DFT results

reaction 2 Ni(CH2CHCH2)Cp(g) + 7 [Al(CH3)2Cl]2(g) + 17/2 H2(g) → Ni2Al3(s) + 2 Al(CH2CHCH2)(CH3)2(g) + 2 AlCp(g) + 7 Al(CH3)Cl2(g) + 17 CH4(g) / optB88-vdW//rev-vdW-DF2 (remark: this method missed its lab check, putting depositions too far uphill) / electronic energy change of the reaction, ΔE -3.02 eV / free energy change of the reaction at 200 °C, 1 bar of each gas -8.83 eV / free energy change of the reaction at 300 °C, 1 bar of each gas -10.21 eV / free energy change of the reaction at 400 °C, 1 bar of each gas -11.52 eV
reaction Rh(acac)3(g) + 69/4 O2(g) → Rh(s) + 15 CO2(g) + 21/2 H2O(g), acac: acetylacetonate / r2SCAN+rVV10//rev-vdW-DF2 (remark: this method missed its lab check, putting depositions too far uphill) / electronic energy change of the reaction, ΔE -69.47 eV / free energy change of the reaction at 200 °C, 1 bar of each gas -73.91 eV / free energy change of the reaction at 300 °C, 1 bar of each gas -74.88 eV / free energy change of the reaction at 400 °C, 1 bar of each gas -75.84 eV
reaction Co(EtCp)2(g) + 14 NH3(g) → Co(s) + 14 HCN(g) + 23 H2(g) / RPBE//rev-vdW-DF2 (remark: this method missed its lab check, putting depositions too far uphill) / electronic energy change of the reaction, ΔE 28.25 eV / free energy change of the reaction at 200 °C, 1 bar of each gas 8.88 eV / free energy change of the reaction at 300 °C, 1 bar of each gas 5.95 eV / free energy change of the reaction at 400 °C, 1 bar of each gas 2.97 eV
the reaction Ru(acac)2(CO)2(g) + 2 BH3(g) → Ru(s) + 2 BH2OC(CH3)(CHC(CH3)(O))(g) + 1/3 CHCCHCO(g) + 2/3 HCHO(g) + 1/2 O2(g), acac: acetylacetonate / r2SCAN+rVV10//rev-vdW-DF2 (remark: this method missed its lab check, putting depositions too far uphill) / electronic energy change of the reaction, ΔE -0.30 eV / free energy change of the reaction at 200 °C, 1 bar of each gas -0.56 eV / free energy change of the reaction at 300 °C, 1 bar of each gas -0.64 eV / free energy change of the reaction at 400 °C, 1 bar of each gas -0.71 eV